Computed values

delta-titanium hydride (No. 225) (under an applied pressure of 3 GPa) was studied in PBE, where its minimum optical phonon frequency ω$_{min}$ at the Γ point (imaginary modes negative) equals 1140 cm⁻¹.

A sheet of hafnium diselenide (uniaxial strain of +2.4% in the sheet plane, transverse to the shortest primitive vector, no Poisson relaxation) was studied in PBE, where its minimum optical phonon frequency ω$_{min}$ at the Γ point (imaginary modes negative) equals 86.89 cm⁻¹.

monoclinic CdHg$_{2}$Te$_{3}$ (No. 5) was studied in PBE, where its minimum optical phonon frequency ω$_{min}$ at the Γ point (imaginary modes negative) equals 17.14 cm⁻¹.

Within MACE-MPA-0 (machine-learned potential), 4H-silver (No. 194) (uniaxially strained by -0.75% along [1-100]) is found to have a minimum optical phonon frequency ω$_{min}$ at the Γ point (imaginary modes negative) of 44.63 cm⁻¹.